Calculated properties

Calculations on Bi2ZrTiO7 [No. 76] with r2SCANh, of the electrons alone, at long wavelengths yield a RI of 2.272 and a Δn of 0.039.

Calculations on Nb3TeIBr3Cl3 [No. 8] with DD-r2SCANH with spin-orbit coupling yield a calculated band gap Eg of 1.72 eV.

Calculations on a (114)-oriented surface of Sr21Nd6O26 [No. 139] with r2SCAN yield a surface energy per unit area of 0.69 J/m^2.

Calculations on CsBa4SrTa3Nb3O18 [No. 25] with r2SCAN yield a K0 of 186 GPa.

Calculations on Rb2HgZn2GeTe6 [No. 15] with HSE06 yield a calculated Eg (direct) of 0.97 eV.

Calculations on Zn4SbAsI2 [No. 121] (temperature: 900, bands: hse06, doping: 19) with Boltzmann transport with scattering in proportion to the density of states (r2SCAN's bands fitted to HSE06's, with spin-orbit coupling) yield a Seebeck coefficient at 900 K and an electron concentration of 10¹⁹ cm⁻³ (scattering rate proportional to the DOS) of -208 μV K⁻¹ and a Seebeck coefficient at 900 K and a hole concentration of 10¹⁹ cm⁻³ (scattering rate proportional to the DOS) of 403 μV K⁻¹.

With r2SCAN+rVV10 with independent particles and HSE06's gap, where absorption reaches 1 per μm, we obtain for Li2CaSi4S4 [No. 164] a photon energy at α = 1 × 10⁴ cm⁻¹ of 1.61 eV.

Calculations on ScTiB4 [No. 191] with r2SCAN yield a formation energy from the elements of -1.01 eV per atom.

With r2SCAN, we obtain for CuBe2GaSe4 [No. 121] a ρ of 5.00 g/cm^3, an energy above the convex hull of competing phases of 26 meV/atom and a cohesive energy (E_coh) of 3.79 eV per atom.

With r2SCAN, we obtain for a (101)-oriented surface of YSiF [No. 129] a surface energy per unit area of 0.60 J/m^2.

Calculations on Zn2AuInTe4 [No. 31] with r2SCAN yield a modulus of elasticity in shear of 20 GPa and an elastic modulus of 53 GPa.

Calculations on Li6Pd5As [No. 10] with r2SCAN yield a ρ of 6.54 g/cm^3, an energy above the convex hull of competing phases of 33 meV/atom, a cohesive energy (E_coh) of 3.23 eV per atom and a DOS at the Fermi level of 0.15 per eV per atom.

Calculations on LuZr2Ti3CuTe2 [No. 38] with r2SCAN+rVV10 yield a modulus of elasticity in shear of 53 GPa and an elastic modulus of 133 GPa.

With r2SCAN, we obtain for MgCoGe [P4/nmm] (remark: the magnetic order is undecided) a maximum on-site magnetic moment of 0.36 Bohr magnetons, a spontaneous magnetization of 0.00 T, a Fermi-level spin polarization magnitude of 0.00 % and an energy of the lowest non-ferromagnetic order relative to the ferromagnetic state of -1 meV per magnetic atom.

Calculations on TlBaNbO4 [P212121] with HSE06 yield a calculated band gap Eg of 4.73 eV.

Calculations on a (011)-oriented surface of LiFe2Ru6Al3 [No. 71] with r2SCAN yield a surface energy per unit area of 2.44 J/m^2.